Calculated properties

Q: What does PBE0 give for Rb<sub>2</sub>FeO<sub>4</sub> (rubidium iron oxide) (space group Cmcm)?
A: The computed bandgap energy is 3.99 eV.

Task: estimate the PET-OMat-S (machine-learned potential) result for Sc<sub>5</sub>InGaN<sub>7</sub> (scandium indium gallium nitride) (space group R3m) (remark: without LO-TO splitting).
Answer: ω<sub>max</sub>(Γ) 631 cm^-1